Calculated properties

A neutral missing Ta atom (next to 6 Se) in SSe<sub>3</sub>TaW (P3m1) (36-atom supercell, elemental reference states) was studied in hybrid DFT (HSE06) (remark: doubtful: it includes the strain energy of another functional's geometry), where its defect formation enthalpy ΔH<sub>f</sub> equals 4.97 eV. Within r²SCAN+D3(BJ)-ATM, a neutral missing La atom in InLaO<sub>3</sub> (P2<sub>1</sub>/m) (calculated in a cell of 30 atoms) is found to have a net spin magnetic moment per cell of 3 μB and a maximum atom-resolved spin moment of 0.695 μB. Within PBEsol+DMFT, CoI2O6 (P21) is found to have a largest paramagnetic-state d-shell local moment at long times of 2.872 μB and an instantaneous d-shell moment (maximum over sites) of 2.897 μB. Al<sub>2</sub>InN<sub>3</sub>Zr<sub>6</sub> (Cmcm) was studied in HSEsol (remark: doubtful: it includes the strain energy of another functional's geometry), where its alloy formation enthalpy from the P63/mmc parent compounds Zr<sub>2</sub>InN and Zr<sub>2</sub>AlN equals 5.530 meV atom⁻¹. A neutral P interstitial in BPPt<sub>6</sub>Sr<sub>2</sub> (R-3m) (30-atom supercell, elemental reference states) was studied in AM05 (remark: doubtful: it includes the strain energy of another functional's geometry), where its defect formation enthalpy ΔH<sub>f</sub> equals 0.15 eV. Within DFT (r2SCAN), YSc3Al2N6 (P2/m) is found to have a computed widest band gap in the vicinity of the Fermi level of 0.743 eV and a computed E<sub>LUMO</sub> − E<sub>HOMO</sub> of 0.743 eV. Within PBEsol+SOC, a thin (001)-oriented layer of NiPd<sub>4</sub> (film thickness ~9 Å, {100}-oriented with respect to the parent cubic axes, Li in place of the outermost Pd) is found to have a DOS within ~0.2 eV of E<sub>F</sub> of 0.961 states/eV per atom, a maximum atom-resolved spin moment of 0.547 μB and a maximum magnitude of the site-projected orbital moment of 0.053 μB. A thin (0001)-oriented layer of La<sub>2</sub>PPd<sub>6</sub> (roughly 11 angstroms thick, using the ordered phase's crystallographic axes, outermost palladium atoms replaced by copper) was studied in DFT (PBEsol), where its DOS within ~0.2 eV of E<sub>F</sub> equals 0.507 states/eV per atom. Within DFT (PBEsol), a Hf-on-Mn substitution (next to 3 Al and 9 Mn) in gamma2-Al<sub>8</sub>Mn<sub>5</sub> (R3m) (1 out of 10) is found to have a DOS within ~0.4 eV of E<sub>F</sub> of 0.620 states/eV per atom, a spin polarization ratio near the Fermi energy of -31.32 %, a net spin magnetic moment per cell of 15.35 μB and a maximum atom-resolved spin moment of 2.272 μB. Within PET-OMat-S (machine-learned potential), GeLaPtSi (P2<sub>1</sub>/m) is found to have a bulk modulus K of 102 GPa. A thin (001)-oriented layer of MgSnZr (roughly 8 angstroms thick, using the ordered phase's crystallographic axes, outermost tin atoms replaced by lead) was studied in DFT (LDA), where its DOS within ~0.2 eV of E<sub>F</sub> equals 0.772 states/eV per atom. A Mg-on-Sn substitution in IrSn (P-3m1) (1 out of 18) was studied in DFT (LDA) (remark: doubtful: it includes the strain energy of another functional's geometry), where its substitution energy E<sub>sub</sub> equals 0.85 eV. Within PBEsol+D3(BJ), a neutral missing P atom in ordered CsMg<sub>0.5</sub>Cd<sub>0.5</sub>P (P-4m2) (calculated in a cell of 24 atoms) (remark: doubtful: the run may have ended in a false, metastable or unconverged electronic or spin state) is found to have a net spin magnetic moment per cell of 0.000 μB and a maximum atom-resolved spin moment of 0.000 μB. Within r²SCAN+D3(BJ)-ATM, Cl substituting for O in Rb3IrO4 (I4/mmm) (25% Cl) is found to have a net spin magnetic moment per cell of 1 μB and a maximum atom-resolved spin moment of 0.409 μB. Within mBEEF, the (100) face of Al<sub>5</sub>Sc<sub>2</sub>Zr (I4/mmm) (thickness t = 10.2 Å) is found to have a DOS within ~0.2 eV of E<sub>F</sub> of 0.471 states/eV per atom. The (100) face of Mg<sub>2</sub>O<sub>3</sub>Sr (Immm) (thickness t = 6.7 Å) was studied in HISS+SOC, where its computed band-gap energy equals 4.18 eV.